Computed values

According to r²SCAN ΔSCF on r²SCAN+rVV10 geometries, a Cl atom (in Cl3Ti; bonded to Ti, and to Ru of the surface; one of 2 alike) of reacted TiCl4 (split into Cl3Ti (on O and Ru) and Cl (on Ru)) on O-precovered Ru(0001) (0.25 ML, hcp sites, 2×2) (surface coverage 0.99 nm⁻²) (remark: its lab check passed, but had no case like this; other products may be lower) has a Cl 2p3/2 core-level binding energy relative to E$_F$ (calibrated against one experimental peak) of 198.23 eV.

According to RPBE ΔSCF on r²SCAN+rVV10 geometries, a Cl atom (in Cl4Mo; bonded to Mo, and to Mo of the surface; one of 2 alike) of the adsorbed product of the step MoCl5 → MoCl4* + Cl* on bare (110)-oriented molybdenum surface (surface coverage 0.89 nm⁻²) (remark: its lab check passed, but had no case like this; the product may have lower forms) has a Cl 2p3/2 core-level binding energy relative to E$_F$ (calibrated against one experimental peak) of 198.92 eV.

At the r²SCAN ΔSCF on r²SCAN+rVV10 geometries level, a Cl atom (bonded to Ta; Cl-Ta 2.33 Å) of intact adsorbed TaCl5 on hydroxylated ($\bar{1}$11) surface of monoclinic HfO$_2$ with 2.3 terminal and 2.3 bridging OH groups per nm² (surface coverage 0.76 nm⁻²) (remark: its lab check passed, but had no case like this; a bond of the surface opens) shows a Cl 2p3/2 binding energy (referenced to the vacuum level of the adsorbate-free surface, calibrated to one measured line) of 203.63 eV.

According to HSE06 ΔSCF on r²SCAN+rVV10 geometries, a Cl atom (bonded to Si; accepting an H bond from N) of intact adsorbed SiHCl3 on Si(100)(2×1) with 0.5 ML NH$_2$ and 0.5 ML H paired on each dimer, with NH$_2$ confined to one side of the row (surface coverage 0.85 nm⁻²) (remark: its lab check passed, but had no case like this) has a Cl 2p3/2 binding energy (referenced to the vacuum level of the adsorbate-free surface, calibrated to one measured line) of 202.83 eV.

According to HSE06 ΔSCF on r²SCAN+rVV10 geometries, a Cl atom (in Cl3Si2; bonded to Si; one of 3 alike) of the adsorbed product of the step O-H* + (O)2Si(SiCl3)Cl* → (O)3Si(SiCl3)* + HCl (earlier: Si2Cl6 binds at O-H and loses Cl as HCl, then the grafted group loses Cl as HCl to another O-H; SiCl3 = trichlorosilyl) on a-SiO$_2$ (4.1 OH/nm²) (surface coverage 0.69 nm⁻²) (remark: its lab check passed, but had no case like this; one small patch, and a learned potential made the glass; the surface is metastable, as it has a lower form; the product may have lower forms) has a Cl 2p3/2 binding energy (referenced to the vacuum level of the adsorbate-free surface, calibrated to one measured line) of 205.91 eV.

At the PBEsol ΔSCF on r²SCAN+rVV10 geometries level, a Cl atom (in Cl4Nb; bonded to Nb, and to Al of the surface; one of 2 alike) of reacted NbCl5 (split into Cl4Nb (on Al and O) and Cl (on Al)) on bare α-Al2O3(0001) (coverage 0.73 per nm²) (remark: its lab check passed, but had no case like this; other products may be lower) shows a Cl 2p3/2 binding energy (referenced to the vacuum level of the adsorbate-free surface, calibrated to one measured line) of 204.49 eV.